Calculated properties

We ran r²SCAN on a sheet of Pb2SeS (remark: doubtful: the cell and its end members may not have kept one structure) and found that its ΔE_mix vs. isostructural 2D PbSe and 2D PbS is 10.06 meV per atom.